Calculated properties

compound & symmetry & system & method & remark & result \\
\hline
Si(111), with one H on each top Si atom & - & ordered monolayer of the alkene C8H8 (Si-H* + R-CH=CH2 → Si-CH2CH2R*, R = phenyl), 3.91 molecules per nm², 2 per cell & r2SCAN+rVV10 on rev-vdW-DF2 geometries & not checked against measurements & reaction energy per molecule relative to the uncoated surface and gas-phase molecules (negative = favorable) -1.76 eV \\
interstitial Cl in amorphous In-Ga-Zn oxide (In:Ga:Zn = 1:3:2) & - & mean over sites, Fermi level at the conduction band minimum, against ½Cl2 & HSE06 (relaxed in HSE06) & a learned potential made the glass; not checked against measurements & formation energy of the defect in the -1 charge state -0.95 eV \\
substrate-free HfO$_2$ film with a thickness of 5 cation layers, cut parallel to the (111) plane of the polar Pca21 crystal & - & bulk polarization along c, 1×2 supercell, F⁻ bound to the positive termination and F in place of O on the negative one, 1 of each per 90 Å² cell & PBEsol on r2SCAN+rVV10 geometries & not checked against measurements & bulk energy of the parent phase with respect to monoclinic P21/c bulk 60.0 meV per cation; E$_{vac}$ at the face with positive polarisation charge referenced to E$_{vac}$ at the face with negative polarisation charge -0.64 eV \\
bcc niobium & - & diffusion of Nb-site Re via Nb vacancies, path: the lowest for long-range travel & RPBE & the same calculation in PBEsol missed its lab check & migration volume ΔV$_m$ = ∂E$_m$/∂P 0.7 Å^3; strain derivative of the migration barrier for biaxial strain in the (110) plane (tensile positive), minimum over orientations -34 meV/%; dE_m/dε for in-plane biaxial strain, (110) plane (ε > 0 in tension, max. over orientations) 27 meV/%; strain derivative of the migration barrier for uniaxial stress along [100] (tensile strain positive) -2 meV/% \\
orthorhombic SrAg$_2$ & Imma, no. 74 & r2SCAN-relaxed structure, a < b < c & LAK & - & areal ballistic conductance for transport normal to the (001) plane 0.389 ×10¹⁵ S/m²; areal ballistic conductance for transport normal to the (100) plane 0.424 ×10¹⁵ S/m²; areal ballistic conductance for transport normal to the (010) plane 0.338 ×10¹⁵ S/m²; areal ballistic conductance for transport normal to the (110) plane 0.432 ×10¹⁵ S/m²; areal ballistic conductance for transport normal to the (101) plane 0.423 ×10¹⁵ S/m²; areal ballistic conductance for transport normal to the (011) plane 0.369 ×10¹⁵ S/m² \\
gaseous TiF(OH)2 & - & name: fluorodihydroxotitanium & binary-encounter-Bethe (BEB) theory on Hartree-Fock orbitals with an ωB97M-V threshold & not checked against measurements; Hartree-Fock's electronic state may differ from DFT's & total cross section for ionization by electron impact at 10 eV 0.0712 Å²; total cross section for ionization by electron impact at 12 eV 0.161 Å²; total cross section for ionization by electron impact at 15 eV 0.490 Å²; total cross section for ionization by electron impact at 20 eV 1.77 Å²; total cross section for ionization by electron impact at 30 eV 4.10 Å²; total cross section for ionization by electron impact at 50 eV 6.37 Å² \\
TiO$_2$ glass & - & reaction Ti-O + H2 → Ti-H + H-O of one molecule with one Ti-O bond, one typical reaction site, bond length 2.22 Å, first shell of the attacked Ti: 6 O, of the leaving O: 4 Ti at 101°, 109° and 141° to the bond & rev-vdW-DF2 on r2SCAN+rVV10 geometries & barely checked against measurements; a learned potential made the glass; other bonds change too; probably about 0.2 eV too low, to judge by coupled cluster on molecules; the search is unsure in glasses with a metal; reducing the cations instead may be far more favourable; includes a lasting rearrangement of the glass & barrier height ΔE‡ relative to the infinitely separated molecule and glass 2.03 eV \\
charge-compensated Gd-doped tetragonal HfO$_2$ (P42/nmc) with Gd on 6.25% of cation sites and vacancies on 1.56% of O sites & - & +1% biaxial strain relative to the polar phase's (111) plane, lowest-energy orientation for this phase, one Hf$_{30}$Gd$_2$O$_{63}$ SQS cell & HSE06 on r2SCAN+rVV10 geometries & not checked against measurements; the tetragonal cell is distorted, and is tetragonal only on average; 4f levels left out & theoretical electronic band gap (counting any defect levels) 6.0 eV \\